WC run on YMoN3 (Ama2, no. 40) (remark: doubtful) finished: electron effective mass = 0.66 electron masses